| crystal | space group | system | method | remark | result |
|---|---|---|---|---|---|
| VFe2Pd6 | Fmmm | -3% uniaxial strain along [001], other dimensions held | r2SCAN meta-GGA | doubtful | DOS within ~0.2 eV of EF 0.658 states/eV per atom; spin polarization around the Fermi energy -51.41 %; maximum spin magnetic moment on a single atom 3.317 μB; strain energy 9.330 meV atom⁻¹; applied uniaxial stress (σ > 0 for tension) -7.089 GPa |
| Ca₂Pt₂In | C2/c, monoclinic | (100) in-plane biaxial strain of +1.5%, no out-of-plane cell relaxation | r2SCAN meta-GGA | - | DOS within ~0.2 eV of EF 0.331 states/eV per atom; strain energy 5.317 meV atom⁻¹; mean in-plane stress (negative in compression) 2.409 GPa |
| Au₃InSn₂ | P4mm, tetragonal | - | rev-vdW-DF2 | - | DOS within ~0.2 eV of EF 0.427 states/eV per atom |
| CoAgAl₂ | Fm-3m, cubic | at p = 7.5 GPa | SCAN | - | DOS within ~0.2 eV of EF 0.543 states/eV per atom; average Fermi velocity 5.426 10⁵ m/s |
| Ta3Mo5 | Imm2 | - | HSE12s | - | DOS within ~0.2 eV of EF 0.414 states/eV per atom |
| ScPd₆Pb₂ | P-62m, hexagonal | - | DFT (PBEsol) | - | DOS within ~0.2 eV of EF 0.319 states/eV per atom; GH 36.45 GPa; Young's modulus (Voigt–Reuss–Hill average) 100.1 GPa; elastic stiffness constant C11 203.4 GPa; elastic stiffness constant C12 117.8 GPa; elastic stiffness constant C13 103.9 GPa |
| Sn3Si2 | R-3m | at 2 GPa | r2SCAN meta-GGA | - | DOS within ~0.2 eV of EF 0.030 states/eV per atom |
| Ti₆NiPt | Pm-3, cubic | - | r²SCAN+rVV10 | - | DOS within ~0.2 eV of EF 1.151 states/eV per atom |
| CeLaCd3Pb3 | P-4m2 | - | revTPSS | - | DOS within ~0.2 eV of EF 1.171 states/eV per atom |
| Hf2Mn | I4/mmm | - | vdW-DF-cx | - | DOS within ~0.2 eV of EF 1.447 states/eV per atom; average Fermi velocity 2.512 10⁵ m/s; GH 39.84 GPa; Young's modulus (Voigt–Reuss–Hill average) 109.3 GPa; elastic stiffness constant C11 261.2 GPa; elastic stiffness constant C12 81.11 GPa |
| ZrHf₂S | Cmcm, orthorhombic | - | BEEF-vdW | - | DOS within ~0.2 eV of EF 0.594 states/eV per atom |
| PdTeI₂ | P2₁/m, monoclinic | +0.75% [100]/[010] shear strain | r²SCAN+D3(BJ) | doubtful: this method may have relaxed the cell to another structure than the given one | DOS within ~0.2 eV of EF 0.071 states/eV per atom |